DFT results

cubic CsHgCl3 [Pm-3m]; HSE06; calculated least direct gap 2.01 eV
B2KNbO6 [Cm]; optB86b-vdW; volume 13.9 Å³ per atom